Computed values

Formula & Space group & System & Functional & Remark & Result & experiment \\
\hline
YCu$_{4}$Si$_{2}$(1 3 0) slab & Cmmm, orthorhombic & - & r2SCAN meta-GGA & - & E$_{vac}$ − E$_{F}$ 4.1 eV & - \\
Hf$_{2}$CuAs(1 1 1) slab & P2$_{1}$/m, monoclinic & - & r2SCAN+rVV10 & - & γ$_{surf}$ 1.9 J/m² & - \\
VCu$_{2}$(0 0 1) slab & Cmme, orthorhombic & - & r2SCAN meta-GGA & - & γ$_{surf}$ 1.6 J/m² & - \\
HgSnBi$_{2}$ & I-42d, tetragonal & - & r2SCAN+rVV10 & - & formation energy from the elements 0.1 eV atom⁻¹ & - \\
Ce$_{2}$Ni$_{2}$Zn & Immm, orthorhombic & - & r2SCAN+rVV10 & - & average volume per atom 18 Å^3/atom & - \\
ordered AgGa$_{0.5}$Al$_{0.5}$Te$_{2}$ & I-4, tetragonal & - & DD-r2SCANH with spin-orbit coupling & - & theoretical electronic band gap 1.6 eV & - \\
Ca$_{5}$In$_{2}$Sb$_{6}$ & Pbam, orthorhombic & - & r2SCAN meta-GGA & - & crystal density 4.83 g/cm³; energy relative to competing phases -22 meV per atom; crystal binding energy relative to isolated atoms 3.28 eV atom⁻¹ & density = 4.9 g/cm³ (orthorhombic, calculated density) \\
Cu$_{2}$HgGeTe$_{3}$S(1 1 -2) slab & Cm, monoclinic & - & r2SCAN+rVV10 & - & γ$_{surf}$ 0.5 J/m² & - \\
HfVGa & I4/mmm, tetragonal & - & DFT (PBEsol) & - & shear modulus μ 72 GPa; elastic modulus (E) 187 GPa & - \\
ordered AgTe$_{0.5}$Se$_{1.5}$(1 3 1) slab & Cc, monoclinic & - & r2SCAN+rVV10 & - & γ$_{surf}$ 0.5 J/m² & - \\
Ni$_{25}$Si$_{9}$(10-10) slab & P-3, trigonal & nonmagnetic calculation & r2SCAN meta-GGA & - & γ$_{surf}$ 2.2 J/m² & - \\
In$_{6}$Ni$_{4}$Dy(110) & I$\bar{4}$2m, #121 & - & r2SCAN meta-GGA & on the DyNi2In2 side of (110), O next to Dy, H to Dy and Ni & dissociation barrier of adsorbed H$_{2}$O (r2SCAN) 0.39 eV; r2SCAN dissociative adsorption energy of H$_{2}$O (adjacent fragments) -1.79 eV; DFT-r2SCAN transition-state energy for bond cleavage in H$_{2}$O -0.616 eV & - \\